DFT results

When a Mo interstitial defect (Mo$_\text{i}$) in sinoite (Si$_2$ON$_2$) is calculated with HSE (remark: a lower state may be missing; less sure for a partly filled d or f shell; a charge may not be stable; the host's gap may be too narrow; this method missed its lab check), the E(+/0) - E$_{VBM}$ is 4.11 eV, the E$_{CBM}$ - E(+/0) is 2.48 eV, the E(0/-) - E$_{VBM}$ is 4.21 eV and the E$_{CBM}$ - E(0/-) is 2.39 eV.
When the breakup of the free negative ion SiH$_2$(CO)⁻ into SiH(CO)⁻ and H fragments is calculated with ωB97M-V//ωB97X-D3(BJ) (remark: not checked against measurements), the E$_{diss}$ at 0 K is 2.04 eV.
When O-site H (H$_\text{O}$) in MgO (magnesium oxide) (defects of charge +1 at 1 × 10²⁰ cm⁻³, no scattering by free electrons or holes) is calculated with PBEsol (partly with r²SCAN force constants) + T-matrix and Boltzmann transport (remark: the same calculation in r2SCAN missed its lab check on dopants that give free carriers; the defect's scattering is probably a little low), the average inverse phonon lifetime due to defects at 2 THz is 0.42 ns⁻¹, the average inverse phonon lifetime due to defects at 3 THz is 2.0 ns⁻¹, the average inverse phonon lifetime due to defects at 4 THz is 5.4 ns⁻¹, the average inverse phonon lifetime due to defects at 6 THz is 18 ns⁻¹, the average inverse phonon lifetime due to defects at 8 THz is 57 ns⁻¹ and the average inverse phonon lifetime due to defects at 12 THz is 100 ns⁻¹.
We ran r²SCAN+rVV10 on initially bare cubic TaN(100), after replacing 2.6 N per nm² by 3 F each (0.77 nm² cell) (remark: r2SCAN+rVV10's magnetism here may be an artefact; the starting surface has a lower form) and found that its initial-state mean Bader charge of the surface tantalum atoms that go on to bond 1 added F is 1.90 e, its mean net atomic charge (Bader) after modification, surface Ta with 1 added F neighbours is 2.04 e, its mean Ta–N back-bond length before modification, for back bonds that stay intact, surface Ta bonded to 1 of the added F is 2.185 Å and its mean bond distance from surface Ta carrying 1 added F to its back-bonded N neighbors, intact bonds, after modification is 2.204 Å.
When one impact of a neutral 25 eV Ar atom on monolayer of MoS2 (incident along the normal, aimed at a point 0.1 Å from the middle of the widest gap between the top atoms, on a line that passes 1.73 Å from S at the top and 1.87 Å from S at the top, slab at 0 K, depths below the host's highest atom, negative above it) is calculated with r²SCAN molecular dynamics (remark: one trajectory, not a mean), the nearest-neighbor distance of the projectile at t = 80.6 fs is 2.43 Å, the nearest-neighbor distance of the projectile at t = 164.8 fs is 2.15 Å, the nearest-neighbor distance of the projectile at t = 261.8 fs is 2.51 Å, the nearest-neighbor distance of the projectile at t = 307.9 fs is 3.09 Å and the nearest-neighbor distance of the projectile at t = 334.2 fs is 4.07 Å.
When NbNiP$_2$ (niobium nickel phosphide) [Pnma, No. 62] (DFT-r2SCAN optimised structure, b$_0$ < a$_0$ < c$_0$) is calculated with r²SCAN + SOC + Boltzmann transport with a constant mean free path (remark: the same calculation in r2SCAN missed its lab check), the weak-field ordinary Hall coefficient at 295 K with the magnetic field along the a axis is 8.73 ×10⁻¹⁰ m³/C, the ordinary low-field Hall coefficient R$_H$ for B ∥ b at 295 K (negative for electrons) is 2.79 ×10⁻¹⁰ m³/C, the weak-field ordinary Hall constant at 295 K for a c-axis field (positive if hole-like) is 0.439 ×10⁻¹⁰ m³/C and the directional mean of the ordinary Hall coefficient for ω$_{cτ}$ ≪ 1 at 295 K (R$_H$ < 0 for electrons) is 3.99 ×10⁻¹⁰ m³/C.
We ran HSE06 on r²SCAN geometries on an H atom (neighbours Ga at 1.57 Å (which has 3 O), In at 2.35 Å (5 O); nearest O at 2.48 and 2.73 Å) at an O vacancy holding two H (charge +2; as one H on metal and a hydroxyl; the missing O was bonded to 2 In and 1 Ga; nearest metals Ga at 1.8 Å, In at 2.4 Å, Zn at 2.9 Å, In at 3.0 Å and In at 3.7 Å) in amorphous InGaZnO$_4$ cooled from the melt at 270 K/ps (remark: such values missed their lab check, which had only other elements; a learned potential made the glass) and found that its C_Q(²H) is 0.088 MHz and its electric field gradient asymmetry parameter is 0.02.
We ran r²SCAN on an O atom (bonded to 2 Ga and 1 Zn; 2.88 Å from the defect) at an O vacancy holding two H (charge +2; as one H on metal and a hydroxyl; the missing O was bonded to 1 In, 1 Ga and 1 Zn; nearest metals Ga at 2.1 Å, Zn at 2.5 Å, In at 2.7 Å, Zn at 3.3 Å and Ga at 3.5 Å) in a-InGaZnO (In:Ga:Zn = 1:3:6) (remark: not checked against measurements; a learned potential made the glass; without the cell's charged background, about 0.2 eV higher per unit of positive charge; with the core hole its sign may differ) and found that its ΔE$_B$(O 1s, initial state) with respect to the pristine-film O average is -0.06 eV and its initial-state O 1s core-level binding energy shift relative to the same atom in the defect-free structure is 0.18 eV.
When O interstitial in amorphous In-Ga-O (In:Ga = 1:1) (at a site where it rests at charge 0 as a peroxide ion, with O bonded to Ga at 1.93 Å, and O bonded to Ga at 1.87 Å, Ga at 1.91 Å) is calculated with DD-PBE0 (remark: a learned potential made the glass; not checked against measurements, and a related check on crystals missed; a single hole may be bound too weakly; one site in one model), the E$_{CBM}$ - E(0/-) is 1.19 eV, the E$_{CBM}$ - E(-/2-) is 1.56 eV, the E(0/-) - E$_{VBM}$ is 2.38 eV and the E(-/2-) - E$_{VBM}$ is 2.02 eV.
When the isolated neutral F–Sb diatomic system (lowest-energy state found, with respect to the isolated atoms) is calculated with scalar-relativistic PBE0 (remark: not checked against measurements), the interatomic potential at 1.8 Å is -3.929 eV.
When gaseous SnMe3(OAc) (name: (acetato)trimethyltin) is calculated with ωB97X-D3(BJ), the center-to-ligand d$_{min}$(Sn–C) is 2.116 Å, the longest center-to-ligand Sn–C distance is 2.127 Å, the center-to-ligand d$_{min}$(Sn–O) is 2.059 Å, the longest center-to-ligand Sn–O distance is 2.781 Å, the minimum C-Sn-C angle is 112 deg and the largest angle subtended at Sn by two C atoms is 118 deg.
We ran RPBE ΔSCF on r²SCAN+rVV10 geometries on a C atom (bonded to 3 H and Si; C-Si 1.86 Å; one of 2 alike) of intact adsorbed SiMe3(NMe2) on Ru(0001) with a quarter monolayer of atomic oxygen adsorbed at hcp hollows in a (2×2) arrangement (coverage 0.99 × 10¹⁴ cm⁻²) (remark: not checked against measurements; the hole is probably overscreened in this small cell) and found that its shift in carbon 1s binding energy, after adding the work function of the surface without adsorbate, from that of C bonded to 3 H and one Si in N,N-dimethyltrimethylsilylamine vapour is -0.16 eV.
We ran HSE06 ΔSCF on an O atom (bonded to 1 Si at 1.67 Å and 2 Hf at 2.12 to 2.32 Å; 3.0 Å from the defect's centre; 0.5 Å into the monoclinic HfO2 from the interface) at an O vacancy (charge 0; 1.8 Å into the monoclinic HfO2 from the interface) in a stack of monoclinic HfO$_2$(001) slab supported on non-crystalline SiO$_2$ (remark: atoms' shifts narrowly missed their lab check; one small model of the interface) and found that its O 1s XPS chemical shift from the mean line inside the monoclinic HfO$_2$ layer of the defect-free stack is 0.96 eV.
We ran transition-state theory on PBE0-D3(BJ) on the gas-phase reaction TiCl3(NHiPr) → TiCl3(NH2) + propene (remark: not checked against measurements) and found that its log10 of the HPL rate constant k∞ in s⁻¹ at 200 °C is -15.7, its log10 of the HPL rate constant k∞ in s⁻¹ at 300 °C is -10.5 and its log10 of the HPL rate constant k∞ in s⁻¹ at 400 °C is -6.7.
When a slab model of the monoclinic Hf$_{0.5}$Zr$_{0.5}$O$_2$ ($\bar{1}$11) surface (P21/c, free-standing, 5 cation layers) (Hf and Zr on alternating planes, each surface covered with 6 H$_2$O per 44 Å² cell) is calculated with r²SCAN+rVV10 (remark: not checked against measurements; some molecules are loosely bound and turn easily; sensitive to the arrangement of H), the mean M–(μ_3-O) bond distance on the face with the higher vacuum energy level is 2.12 Å, the Bader charge averaged over O atoms bound to 3 cations on the face of higher vacuum level is -1.31 e, the mean M–(μ_4-O) bond distance on the face with the higher vacuum energy level is 2.18 Å, the Bader charge averaged over O atoms bound to 4 cations on the face of higher vacuum level is -1.35 e, the ⟨d(OH–cation)⟩ for OH bound to 1 cation (higher-vacuum-level surface) is 2.20 Å and the average Bader charge of OH bonded to 1 cation on the surface with the higher vacuum level is -0.70 e.
We ran r²SCAN with semicore states on an O atom (bonded to 2 In and 1 Ga at 1.82 to 2.15 Å) in a-InGaZnO (In:Ga:Zn = 3:1:1) (quenched sample no. 3, free of defects) (remark: such values missed their lab check; a learned potential made the glass) and found that its ¹⁷O quadrupole coupling constant (C_Q) is 5.94 MHz.
When V_O near the a-SiO$_2$/a-InGaZnO$_4$ interface, model 2 (1.8 Å into the amorphous SiO2 from interface 2, total charge +2, reaction: H in the O vacancy + H on a nearby anion → the vacancy + H2) is calculated with r²SCAN (remark: one path at one site in one model; only H's modes are counted, with one too many at the saddle; not checked against measurements), the ΔZPE of the forward barrier for H is -0.134 eV, the ΔZPE of the forward barrier for D is -0.095 eV, the ZPVE correction to the reverse reaction barrier with H is 0.070 eV, the zero-point vibrational energy correction to the reverse activation barrier, deuterium isotope is 0.049 eV, the reaction-energy shift from zero-point motion for ¹H is -0.204 eV and the ΔE$_{ZPE}$ (reaction, D) is -0.144 eV.
When aqueous Si-O scission with H$_3$PO$_4$ as the etching species (Si(OSiH$_3$)(OH)F-OSiH$_3$ cluster for SiO$_2$) (extra explicit waters: 3, etchant: 1 M, mechanism: associative) is calculated with PBE0-D3(BJ)/SMD//B3LYP-D4 (remark: this method missed its lab check; the change with temperature is unreliable), the log10 of the Eyring rate constant per bond (s⁻¹) at 80 °C and 1 M etchant is 3.0 and the log10 of the Eyring rate constant per bond (s⁻¹) at 160 °C and 1 M etchant is 2.8.
When interstitial H near the interface of amorphous HfO2 on amorphous In2O3 (1.7 Å into the amorphous In2O3 from interface 2, bonded to 1 O at charge +1, bonded to 2 In at charge -1) is calculated with HSE (remark: one site in one model; one charge is only metastable; this method missed its lab check; includes rebonding), the 1D configuration coordinate offset ΔQ, charge states +1/-1 is 11.1 amu^½ Å.
We ran GGA-PBEsol on P-site Sn (Sn$_\text{P}$) in GaP (gallium phosphide) (q = -1) and found that its on-site IFC of Sn (isotropic) is 12.9 eV/Å².
When gaseous Si(tBu)Cl2⁺ (singlet, cation of: (tert-butyl)dichlorosilicon) is calculated with ωB97X-D3(BJ), the zero-point vibrational energy is 3.440 eV.
When the gas-phase ion-pair formation e⁻ + SiH2(CO) → SiH2⁻ + CO⁺ + e⁻ is calculated with ωB97M-V//ωB97X-D3(BJ) (remark: not checked against measurements), the reaction threshold energy from thermochemistry at 0 K is 14.19 eV.
We ran PBE0-D3(BJ)//ωB97X-D3(BJ) on the vapor-phase conversion of InF$_3$ and Al(CH$_3$)$_3$ into In(CH$_3$)F$_2$ and Al(CH$_3$)$_2$F by exchange of ligands (remark: not checked against measurements) and found that its ΔH of reaction at 298 K is -167.0 kJ/mol.
We ran r²SCAN on HSE06 geometries on Ga-site Cr (Cr$_\text{Ga}$) in β-Ga$_2$O$_3$ [C2/m, No. 12] (q = 0, S = 3/2, 6-fold coordinated Ga site with a mean O–Ga distance of 2.00 Å, approximate Cs symmetry) and found that its combined contribution of all chromium atoms to the net spin magnetisation is 2.81 electrons, its combined contribution of all gallium atoms to the net spin magnetisation is 0.04 electrons and its combined contribution of all oxygen atoms to the net spin magnetisation is 0.14 electrons.